Simulation summary

Task: estimate the GGA-PBE result for cubic PtMgLiSb in F4̄3m, cubic.
Answer: calculated density 8.12 g/cm³, cohesive energy Ec 3.28 eV per atom and density of states at the Fermi energy 0.33 per eV per atom